Relaxed structures from a DFT study of AlCpCl adsorbed on Al/Cu-terminated η2-CuAl(001) (axes b < c < a)

They can include metastable forms and reference structures, such as a clean host or a free molecule. Learned potentials proposed many of the starting structures, and made any amorphous part.

A slab (Al61C5ClCu55H5), relaxed in rev-vdW-DF2 with the first 80 atoms held:
127
Lattice="11.861 0 0 -5.7262 10.3872 0 0 0 30" pbc="T T F"
Al 3.222 1.439 6
Cu 5.719 1.651 6.026
Al -0.295 3.516 6
Cu 2.202 3.728 6.026
Al 8.048 5.594 6
Cu -1.315 5.806 6.026
Al 4.531 7.671 6
Cu 7.028 7.883 6.026
Al 1.013 9.749 6
Cu 3.511 9.961 6.026
Al 8.217 1.863 6.053
Al 4.699 3.94 6.053
Al 1.182 6.018 6.053
Al -2.335 8.095 6.053
Al 6.008 10.173 6.053
Cu 1.074 1.818 7.314
Cu 9.417 3.895 7.314
Cu 5.9 5.973 7.314
Cu 2.382 8.05 7.314
Cu -1.135 10.128 7.314
Cu 10.333 1.429 7.399
Cu 6.815 3.507 7.399
Cu 3.298 5.584 7.399
Cu -0.219 7.662 7.399
Cu -3.737 9.739 7.399
Al 5.745 1.694 8.638
Al 2.228 3.772 8.638
Al -1.29 5.849 8.638
Al 7.054 7.926 8.638
Al 3.536 10.004 8.638
Al 2.954 0.985 8.86
Al -0.563 3.063 8.86
Al 7.78 5.14 8.86
Al 4.263 7.217 8.86
Al 0.745 9.295 8.86
Al 0.163 0.276 9.083
Al 8.507 2.353 9.083
Al 4.989 4.431 9.083
Al 1.472 6.508 9.083
Al -2.046 8.586 9.083
Cu 7.436 0.541 10.321
Cu 3.919 2.618 10.321
Cu 0.401 4.696 10.321
Cu -3.116 6.773 10.321
Cu 5.227 8.851 10.321
Cu 4.834 0.152 10.406
Cu 1.317 2.229 10.406
Cu -2.201 4.307 10.406
Cu 6.143 6.384 10.406
Cu 2.625 8.462 10.406
Al 9.552 0.107 11.668
Cu 0.189 0.319 11.694
Al 2.686 0.531 11.72
Al 6.035 2.185 11.668
Cu 8.532 2.397 11.694
Al -0.832 2.608 11.72
Al 2.517 4.262 11.668
Cu 5.015 4.474 11.694
Al 7.512 4.686 11.72
Al -1 6.34 11.668
Cu 1.497 6.551 11.694
Al 3.995 6.763 11.72
Al -4.518 8.417 11.668
Cu -2.02 8.629 11.694
Al 0.477 8.841 11.72
Cu 7.404 0.486 12.982
Cu 3.886 2.564 12.982
Cu 0.369 4.641 12.982
Cu -3.148 6.718 12.982
Cu 5.195 8.796 12.982
Cu 4.802 0.097 13.067
Cu 1.284 2.175 13.067
Cu -2.233 4.252 13.067
Cu 6.111 6.33 13.067
Cu 2.593 8.407 13.067
Al 0.214 0.362 14.305
Al 8.557 2.44 14.305
Al 5.04 4.517 14.305
Al 1.523 6.595 14.305
Al -1.995 8.672 14.305
Al 5.777 1.786 14.512
Al 2.262 3.847 14.532
Al -1.251 5.913 14.534
Al 7.095 7.992 14.532
Al 3.594 10.059 14.533
Al 4.308 7.253 14.738
Al 2.99 1.044 14.763
Al -0.528 3.119 14.763
Al 7.814 5.191 14.765
Al 0.758 9.357 14.772
Cu -0.301 7.529 16.043
Cu 7.708 0.957 16.133
Cu 10.249 1.296 16.066
Cu 6.733 3.365 16.087
Cu 3.21 5.455 16.073
Cu -3.823 9.609 16.061
Cu 4.177 3.066 16.183
Cu 0.667 5.16 16.216
Cu -2.861 7.22 16.193
Cu 5.481 9.308 16.184
Al 0.588 0.999 17.128
Al 8.927 3.068 17.133
Al 5.412 5.176 17.106
Al 1.921 7.288 17.118
Al -1.624 9.314 17.104
Cu 4.347 7.404 17.231
Cu 3.058 1.144 17.274
Al 5.53 1.321 17.309
Cu -0.472 3.227 17.268
Al 1.998 3.384 17.308
Cu 7.868 5.304 17.273
Al -1.522 5.471 17.315
Al 6.814 7.561 17.315
Cu 0.832 9.466 17.292
Al 3.383 9.718 17.488
Al 1.051 9.277 19.588
Cl 3.466 10.279 19.723
H -1.715 7.818 20.142
H 0.542 6.4 20.508
C -0.825 8.164 20.665
C 0.368 7.42 20.845
C -0.625 9.46 21.198
H -1.341 10.278 21.176
C 1.317 8.251 21.509
C 0.7 9.526 21.726
H 2.328 7.974 21.795
H 1.157 10.38 22.22

A slab (Al61C5ClCu55H5), relaxed in rev-vdW-DF2 with the first 80 atoms held:
127
Lattice="11.861 0 0 -5.7262 10.3872 0 0 0 30" pbc="T T F"
Al 3.222 1.439 6
Cu 5.719 1.651 6.026
Al -0.295 3.516 6
Cu 2.202 3.728 6.026
Al 8.048 5.594 6
Cu -1.315 5.806 6.026
Al 4.531 7.671 6
Cu 7.028 7.883 6.026
Al 1.013 9.749 6
Cu 3.511 9.961 6.026
Al 8.217 1.863 6.053
Al 4.699 3.94 6.053
Al 1.182 6.018 6.053
Al -2.335 8.095 6.053
Al 6.008 10.173 6.053
Cu 1.074 1.818 7.314
Cu 9.417 3.895 7.314
Cu 5.9 5.973 7.314
Cu 2.382 8.05 7.314
Cu -1.135 10.128 7.314
Cu 10.333 1.429 7.399
Cu 6.815 3.507 7.399
Cu 3.298 5.584 7.399
Cu -0.219 7.662 7.399
Cu -3.737 9.739 7.399
Al 5.745 1.694 8.638
Al 2.228 3.772 8.638
Al -1.29 5.849 8.638
Al 7.054 7.926 8.638
Al 3.536 10.004 8.638
Al 2.954 0.985 8.86
Al -0.563 3.063 8.86
Al 7.78 5.14 8.86
Al 4.263 7.217 8.86
Al 0.745 9.295 8.86
Al 0.163 0.276 9.083
Al 8.507 2.353 9.083
Al 4.989 4.431 9.083
Al 1.472 6.508 9.083
Al -2.046 8.586 9.083
Cu 7.436 0.541 10.321
Cu 3.919 2.618 10.321
Cu 0.401 4.696 10.321
Cu -3.116 6.773 10.321
Cu 5.227 8.851 10.321
Cu 4.834 0.152 10.406
Cu 1.317 2.229 10.406
Cu -2.201 4.307 10.406
Cu 6.143 6.384 10.406
Cu 2.625 8.462 10.406
Al 9.552 0.107 11.668
Cu 0.189 0.319 11.694
Al 2.686 0.531 11.72
Al 6.035 2.185 11.668
Cu 8.532 2.397 11.694
Al -0.832 2.608 11.72
Al 2.517 4.262 11.668
Cu 5.015 4.474 11.694
Al 7.512 4.686 11.72
Al -1 6.34 11.668
Cu 1.497 6.551 11.694
Al 3.995 6.763 11.72
Al -4.518 8.417 11.668
Cu -2.02 8.629 11.694
Al 0.477 8.841 11.72
Cu 7.404 0.486 12.982
Cu 3.886 2.564 12.982
Cu 0.369 4.641 12.982
Cu -3.148 6.718 12.982
Cu 5.195 8.796 12.982
Cu 4.802 0.097 13.067
Cu 1.284 2.175 13.067
Cu -2.233 4.252 13.067
Cu 6.111 6.33 13.067
Cu 2.593 8.407 13.067
Al 0.214 0.362 14.305
Al 8.557 2.44 14.305
Al 5.04 4.517 14.305
Al 1.523 6.595 14.305
Al -1.995 8.672 14.305
Al 5.783 1.756 14.536
Al 2.268 3.838 14.532
Al -1.231 5.903 14.532
Al 7.084 8.018 14.512
Al 3.571 10.08 14.532
Al -0.518 3.099 14.74
Al 2.988 1.036 14.765
Al 7.792 5.201 14.768
Al 4.297 7.277 14.763
Al 0.781 9.351 14.763
Cu 6.734 3.372 16.045
Cu 10.244 1.3 16.074
Cu 3.212 5.454 16.061
Cu -2.844 7.188 16.124
Cu -0.302 7.527 16.066
Cu -3.819 9.596 16.088
Cu 7.702 1.004 16.215
Cu 4.175 3.064 16.192
Cu 0.654 5.153 16.187
Cu 5.486 9.299 16.183
Al 0.587 1.02 17.106
Al 8.954 3.128 17.128
Al 5.412 5.16 17.099
Al 1.897 7.231 17.129
Al -1.624 9.3 17.131
Cu -0.479 3.248 17.234
Cu 3.043 1.149 17.273
Al 5.515 1.317 17.32
Al 1.989 3.405 17.314
Cu 7.871 5.307 17.283
Cu 4.368 7.376 17.275
Al 6.84 7.551 17.307
Cu 0.837 9.459 17.267
Al 3.307 9.615 17.308
Al -1.447 5.558 17.487
Al 8.037 5.285 19.588
Cl -1.374 6.151 19.719
H 5.151 4.069 20.174
C 6.044 4.414 20.693
H 7.3 2.564 20.776
C 7.179 3.623 20.997
H 5.647 6.597 20.957
C 6.307 5.744 21.098
C 8.155 4.459 21.612
C 7.614 5.786 21.67
H 9.134 4.153 21.971
H 8.107 6.658 22.093

A slab (Al61C5ClCu55H5), relaxed in rev-vdW-DF2 with the first 80 atoms held:
127
Lattice="11.861 0 0 -5.7262 10.3872 0 0 0 30" pbc="T T F"
Al 3.222 1.439 6
Cu 5.719 1.651 6.026
Al -0.295 3.516 6
Cu 2.202 3.728 6.026
Al 8.048 5.594 6
Cu -1.315 5.806 6.026
Al 4.531 7.671 6
Cu 7.028 7.883 6.026
Al 1.013 9.749 6
Cu 3.511 9.961 6.026
Al 8.217 1.863 6.053
Al 4.699 3.94 6.053
Al 1.182 6.018 6.053
Al -2.335 8.095 6.053
Al 6.008 10.173 6.053
Cu 1.074 1.818 7.314
Cu 9.417 3.895 7.314
Cu 5.9 5.973 7.314
Cu 2.382 8.05 7.314
Cu -1.135 10.128 7.314
Cu 10.333 1.429 7.399
Cu 6.815 3.507 7.399
Cu 3.298 5.584 7.399
Cu -0.219 7.662 7.399
Cu -3.737 9.739 7.399
Al 5.745 1.694 8.638
Al 2.228 3.772 8.638
Al -1.29 5.849 8.638
Al 7.054 7.926 8.638
Al 3.536 10.004 8.638
Al 2.954 0.985 8.86
Al -0.563 3.063 8.86
Al 7.78 5.14 8.86
Al 4.263 7.217 8.86
Al 0.745 9.295 8.86
Al 0.163 0.276 9.083
Al 8.507 2.353 9.083
Al 4.989 4.431 9.083
Al 1.472 6.508 9.083
Al -2.046 8.586 9.083
Cu 7.436 0.541 10.321
Cu 3.919 2.618 10.321
Cu 0.401 4.696 10.321
Cu -3.116 6.773 10.321
Cu 5.227 8.851 10.321
Cu 4.834 0.152 10.406
Cu 1.317 2.229 10.406
Cu -2.201 4.307 10.406
Cu 6.143 6.384 10.406
Cu 2.625 8.462 10.406
Al 9.552 0.107 11.668
Cu 0.189 0.319 11.694
Al 2.686 0.531 11.72
Al 6.035 2.185 11.668
Cu 8.532 2.397 11.694
Al -0.832 2.608 11.72
Al 2.517 4.262 11.668
Cu 5.015 4.474 11.694
Al 7.512 4.686 11.72
Al -1 6.34 11.668
Cu 1.497 6.551 11.694
Al 3.995 6.763 11.72
Al -4.518 8.417 11.668
Cu -2.02 8.629 11.694
Al 0.477 8.841 11.72
Cu 7.404 0.486 12.982
Cu 3.886 2.564 12.982
Cu 0.369 4.641 12.982
Cu -3.148 6.718 12.982
Cu 5.195 8.796 12.982
Cu 4.802 0.097 13.067
Cu 1.284 2.175 13.067
Cu -2.233 4.252 13.067
Cu 6.111 6.33 13.067
Cu 2.593 8.407 13.067
Al 0.214 0.362 14.305
Al 8.557 2.44 14.305
Al 5.04 4.517 14.305
Al 1.523 6.595 14.305
Al -1.995 8.672 14.305
Al 5.78 1.77 14.532
Al 2.266 3.834 14.536
Al -1.249 5.915 14.532
Al 7.113 7.98 14.533
Al 3.567 10.096 14.512
Al 7.825 5.176 14.739
Al 2.99 1.041 14.763
Al -0.53 3.113 14.765
Al 4.275 7.278 14.77
Al 0.78 9.355 14.763
Cu 3.217 5.45 16.045
Cu 10.251 1.287 16.087
Cu 6.727 3.378 16.074
Cu -0.306 7.532 16.061
Cu 5.499 9.266 16.126
Cu -3.82 9.605 16.066
Cu 7.694 0.989 16.183
Cu 4.184 3.081 16.216
Cu 0.657 5.141 16.192
Cu -2.864 7.23 16.186
Al 0.584 0.99 17.132
Al 8.93 3.098 17.106
Al 5.436 5.207 17.127
Al 1.894 7.237 17.1
Al -1.62 9.308 17.129
Cu 7.864 5.326 17.233
Cu 3.045 1.149 17.267
Al 5.515 1.306 17.308
Cu -0.475 3.227 17.273
Al 1.997 3.394 17.319
Al -1.529 5.483 17.314
Cu 4.352 7.385 17.286
Cu 0.85 9.453 17.274
Al 3.322 9.63 17.308
Al 6.897 7.637 17.487
Al 4.529 7.325 19.592
Cl 6.971 8.226 19.719
H 1.739 5.908 20.158
C 2.598 6.32 20.685
H 3.991 4.569 20.781
H 2.036 8.466 20.944
C 3.79 5.616 20.998
C 2.757 7.665 21.091
C 4.693 6.525 21.622
C 4.054 7.807 21.671
H 5.69 6.295 21.989
H 4.476 8.714 22.096

A slab (Al61C5ClCu55H5), relaxed in rev-vdW-DF2 with the first 80 atoms held:
127
Lattice="11.861 0 0 -5.7262 10.3872 0 0 0 30" pbc="T T F"
Al 3.222 1.439 6
Cu 5.719 1.651 6.026
Al -0.295 3.516 6
Cu 2.202 3.728 6.026
Al 8.048 5.594 6
Cu -1.315 5.806 6.026
Al 4.531 7.671 6
Cu 7.028 7.883 6.026
Al 1.013 9.749 6
Cu 3.511 9.961 6.026
Al 8.217 1.863 6.053
Al 4.699 3.94 6.053
Al 1.182 6.018 6.053
Al -2.335 8.095 6.053
Al 6.008 10.173 6.053
Cu 1.074 1.818 7.314
Cu 9.417 3.895 7.314
Cu 5.9 5.973 7.314
Cu 2.382 8.05 7.314
Cu -1.135 10.128 7.314
Cu 10.333 1.429 7.399
Cu 6.815 3.507 7.399
Cu 3.298 5.584 7.399
Cu -0.219 7.662 7.399
Cu -3.737 9.739 7.399
Al 5.745 1.694 8.638
Al 2.228 3.772 8.638
Al -1.29 5.849 8.638
Al 7.054 7.926 8.638
Al 3.536 10.004 8.638
Al 2.954 0.985 8.86
Al -0.563 3.063 8.86
Al 7.78 5.14 8.86
Al 4.263 7.217 8.86
Al 0.745 9.295 8.86
Al 0.163 0.276 9.083
Al 8.507 2.353 9.083
Al 4.989 4.431 9.083
Al 1.472 6.508 9.083
Al -2.046 8.586 9.083
Cu 7.436 0.541 10.321
Cu 3.919 2.618 10.321
Cu 0.401 4.696 10.321
Cu -3.116 6.773 10.321
Cu 5.227 8.851 10.321
Cu 4.834 0.152 10.406
Cu 1.317 2.229 10.406
Cu -2.201 4.307 10.406
Cu 6.143 6.384 10.406
Cu 2.625 8.462 10.406
Al 9.552 0.107 11.668
Cu 0.189 0.319 11.694
Al 2.686 0.531 11.72
Al 6.035 2.185 11.668
Cu 8.532 2.397 11.694
Al -0.832 2.608 11.72
Al 2.517 4.262 11.668
Cu 5.015 4.474 11.694
Al 7.512 4.686 11.72
Al -1 6.34 11.668
Cu 1.497 6.551 11.694
Al 3.995 6.763 11.72
Al -4.518 8.417 11.668
Cu -2.02 8.629 11.694
Al 0.477 8.841 11.72
Cu 7.404 0.486 12.982
Cu 3.886 2.564 12.982
Cu 0.369 4.641 12.982
Cu -3.148 6.718 12.982
Cu 5.195 8.796 12.982
Cu 4.802 0.097 13.067
Cu 1.284 2.175 13.067
Cu -2.233 4.252 13.067
Cu 6.111 6.33 13.067
Cu 2.593 8.407 13.067
Al 0.214 0.362 14.305
Al 8.557 2.44 14.305
Al 5.04 4.517 14.305
Al 1.523 6.595 14.305
Al -1.995 8.672 14.305
Al 5.781 1.758 14.536
Al 2.277 3.839 14.532
Al -1.224 5.92 14.512
Al 7.072 8.004 14.533
Al 3.574 10.071 14.532
Al 4.273 7.274 14.74
Al 2.986 1.043 14.762
Al -0.528 3.122 14.763
Al 7.828 5.18 14.769
Al 0.773 9.349 14.765
Cu 6.737 3.371 16.045
Cu 10.261 1.29 16.061
Cu 3.228 5.444 16.074
Cu -2.884 7.212 16.124
Cu -0.304 7.521 16.087
Cu -3.814 9.601 16.066
Cu 7.702 0.98 16.192
Cu 4.196 3.074 16.215
Cu 0.669 5.138 16.183
Cu 5.506 9.292 16.188
Al 0.59 0.997 17.129
Al 8.941 3.075 17.098
Al 5.452 5.196 17.13
Al 1.919 7.239 17.107
Al -1.624 9.299 17.132
Cu 4.385 7.38 17.234
Cu 3.053 1.144 17.266
Al 5.525 1.31 17.319
Cu -0.476 3.231 17.274
Al 1.998 3.382 17.308
Cu 7.882 5.299 17.285
Al -1.515 5.48 17.306
Cu 0.846 9.451 17.273
Al 3.331 9.618 17.314
Al 6.876 7.647 17.488
Al 7.789 5.431 19.594
Cl 7.37 7.999 19.718
H 7.767 2.306 20.159
C 7.805 3.258 20.688
H -1.865 3.673 20.801
H 5.635 3.762 20.93
C 8.974 3.977 21.02
C 6.679 4.032 21.075
C 8.584 5.21 21.625
C 7.152 5.234 21.676
H -2.612 5.98 22.009
H 6.54 6.034 22.085

A slab (Al61C5ClCu55H5), relaxed in rev-vdW-DF2 with the first 80 atoms held:
127
Lattice="11.861 0 0 -5.7262 10.3872 0 0 0 30" pbc="T T F"
Al 3.222 1.439 6
Cu 5.719 1.651 6.026
Al -0.295 3.516 6
Cu 2.202 3.728 6.026
Al 8.048 5.594 6
Cu -1.315 5.806 6.026
Al 4.531 7.671 6
Cu 7.028 7.883 6.026
Al 1.013 9.749 6
Cu 3.511 9.961 6.026
Al 8.217 1.863 6.053
Al 4.699 3.94 6.053
Al 1.182 6.018 6.053
Al -2.335 8.095 6.053
Al 6.008 10.173 6.053
Cu 1.074 1.818 7.314
Cu 9.417 3.895 7.314
Cu 5.9 5.973 7.314
Cu 2.382 8.05 7.314
Cu -1.135 10.128 7.314
Cu 10.333 1.429 7.399
Cu 6.815 3.507 7.399
Cu 3.298 5.584 7.399
Cu -0.219 7.662 7.399
Cu -3.737 9.739 7.399
Al 5.745 1.694 8.638
Al 2.228 3.772 8.638
Al -1.29 5.849 8.638
Al 7.054 7.926 8.638
Al 3.536 10.004 8.638
Al 2.954 0.985 8.86
Al -0.563 3.063 8.86
Al 7.78 5.14 8.86
Al 4.263 7.217 8.86
Al 0.745 9.295 8.86
Al 0.163 0.276 9.083
Al 8.507 2.353 9.083
Al 4.989 4.431 9.083
Al 1.472 6.508 9.083
Al -2.046 8.586 9.083
Cu 7.436 0.541 10.321
Cu 3.919 2.618 10.321
Cu 0.401 4.696 10.321
Cu -3.116 6.773 10.321
Cu 5.227 8.851 10.321
Cu 4.834 0.152 10.406
Cu 1.317 2.229 10.406
Cu -2.201 4.307 10.406
Cu 6.143 6.384 10.406
Cu 2.625 8.462 10.406
Al 9.552 0.107 11.668
Cu 0.189 0.319 11.694
Al 2.686 0.531 11.72
Al 6.035 2.185 11.668
Cu 8.532 2.397 11.694
Al -0.832 2.608 11.72
Al 2.517 4.262 11.668
Cu 5.015 4.474 11.694
Al 7.512 4.686 11.72
Al -1 6.34 11.668
Cu 1.497 6.551 11.694
Al 3.995 6.763 11.72
Al -4.518 8.417 11.668
Cu -2.02 8.629 11.694
Al 0.477 8.841 11.72
Cu 7.404 0.486 12.982
Cu 3.886 2.564 12.982
Cu 0.369 4.641 12.982
Cu -3.148 6.718 12.982
Cu 5.195 8.796 12.982
Cu 4.802 0.097 13.067
Cu 1.284 2.175 13.067
Cu -2.233 4.252 13.067
Cu 6.111 6.33 13.067
Cu 2.593 8.407 13.067
Al 0.214 0.362 14.305
Al 8.557 2.44 14.305
Al 5.04 4.517 14.305
Al 1.523 6.595 14.305
Al -1.995 8.672 14.305
Al 5.783 1.762 14.532
Al 2.264 3.836 14.535
Al -1.24 5.916 14.532
Al 7.119 7.998 14.512
Al 3.556 10.081 14.532
Al 0.755 9.352 14.739
Al 2.982 1.039 14.765
Al -0.531 3.121 14.763
Al 7.815 5.2 14.763
Al 4.31 7.258 14.771
Cu 3.222 5.448 16.044
Cu 10.257 1.292 16.066
Cu 6.744 3.369 16.062
Cu -0.289 7.522 16.073
Cu 5.461 9.29 16.13
Cu -3.821 9.598 16.087
Cu 7.714 0.983 16.185
Cu 4.186 3.058 16.193
Cu 0.68 5.152 16.216
Cu -2.848 7.215 16.183
Al 0.586 0.99 17.133
Al 8.935 3.074 17.129
Al 5.424 5.152 17.103
Al 1.938 7.277 17.122
Al -1.597 9.316 17.106
Cu 0.869 9.458 17.232
Cu 3.056 1.142 17.273
Al 5.54 1.308 17.314
Cu -0.463 3.222 17.267
Al 2.009 3.386 17.317
Cu 7.869 5.308 17.274
Al -1.518 5.46 17.308
Cu 4.37 7.377 17.289
Al 6.831 7.558 17.309
Al 3.36 9.73 17.487
Al 4.16 7.492 19.59
Cl 3.827 10.077 19.721
H 4.293 4.366 20.152
H 1.949 5.616 20.579
C 4.163 5.312 20.675
C 2.929 5.975 20.887
H 6.267 5.922 21.123
C 5.201 6.134 21.175
C 3.194 7.214 21.539
C 4.612 7.318 21.716
H 2.458 7.953 21.845
H 5.139 8.141 22.192
